Computed values

compound  case  method  remark  height above the topmost non-hydrogen atom of the adsorbate-free surface [angstrom]
bare Ir(111)  Zr atom (in C9H17N2Zr; bonded to 2 N and 5 C, and to 3 Ir of the surface) of reacted ZrCp(NMe2)3 (split into C9H17N2Zr (on Ir) and C2H6N (on Ir)), coverage 0.98 per nm²  r2SCAN+rVV10  other products may be lower  2.4
bare NiSi(010), in the setting Pnma, whose b is the shortest axis  Cl atom (bonded to Ta; Cl-Ta 2.35 Å) of intact adsorbed TaCl5, coverage 0.89 per nm²  r2SCAN+rVV10  the thin slab distorts; the surface is metastable, as it has a lower form; at best metastable, as a reacted form is lower  4.6
amorphous Si3N4 surface with 4.3 NH2 and 4.3 NH groups per nm²  F atom (bonded to Si of the surface; F-surface Si 1.61 Å) of reacted XeF2 (split into Xe (with no bond to the surface) and 2 × F (on Si)), coverage 0.86 per nm²  r2SCAN+rVV10  one small patch, and a learned potential made the glass; the surface is metastable, as it has a lower form; other products may be lower  -0.4
monoclinic HfO2(-111) hydroxylated to 2.3 bridged and 2.3 terminal OH groups/nm²  O atom (bonded to C, and to Hf of the surface; O-C 1.17 Å, O-surface Hf 2.52 Å; one of 2 alike) of intact adsorbed Mo(CO)6, coverage 0.76 per nm²  r2SCAN+rVV10  a bond of the surface opens  0.7
Ru(0001) with 1 ML of H in fcc sites  N atom (in C8H25MoN4; bonded to 2 C and Mo; N-C 1.45 Å, N-Mo 2.02 Å) of reacted Mo(NMe2)4 (turned into C8H25MoN4 (with H from the slab, on Ru)), coverage 0.99 per nm²  r2SCAN+rVV10  other products may be lower  3.5
TiN(111) with a complete O monolayer at the would-be N positions and 1/3 ML of H bound to O  F atom (in C4HF5, which has no bond to the surface; bonded to C; F-C 1.34 Å) of reacted hexafluorobutadiene (split into C4HF5 (with H from the slab, with no bond to the surface) and HF (with H from the slab, with no bond to the surface)), coverage 1.08 per nm²  r2SCAN+rVV10  an idealized termination; other products may be lower  4.5
clean monoclinic ZrO2(-111) surface  Cl atom (in Cl3Hf; bonded to Hf, and to Zr of the surface; Cl-Hf 2.49 Å, Cl-surface Zr 2.81 Å) of the adsorbed product of the step HfCl4 → HfCl3* + Cl*, coverage 0.75 per nm²  r2SCAN+rVV10  the product may have lower forms  1.4
pristine W(110)  F atom (bonded to Si, and to W of the surface; F-Si 1.84 Å, F-surface W 2.12 Å; one of 2 alike) of intact adsorbed SiF4, coverage 0.88 per nm²  r2SCAN+rVV10  partly dissociated, with a bond stretched by over 18%; at best metastable, as a reacted form is lower  2.2
bare RuAl(110)  Ti atom (bonded to 4 I, and to 2 Ru and 2 Al of the surface) of intact adsorbed TiI4, coverage 1.00 per nm²  r2SCAN+rVV10  partly dissociated, with a bond stretched by over 18%; at best metastable, as a reacted form is lower  2.0
bare α-Al2O3(0001)  F atom (bonded to Si, and to Al of the surface; F-Si 1.89 Å, F-surface Al 1.76 Å) of intact adsorbed SiF4, coverage 0.73 per nm²  r2SCAN+rVV10  partly dissociated, with a bond stretched by over 18%; a bond of the surface opens  2.2
Mo(110), with half a layer of O in threefold hollows (2×1)  O atom (bonded to C; O-C 1.15 Å; one of 3 alike) of intact adsorbed W(CO)6, coverage 0.89 per nm²  r2SCAN+rVV10  at best metastable, as a reacted form is lower  5.1
bare InP(110)  Xe atom (no bond to the surface) of reacted XeF2 (split into Xe (with no bond to the surface), F (on P) and F (on In)), coverage 0.68 per nm²  r2SCAN+rVV10  other products may be lower  2.2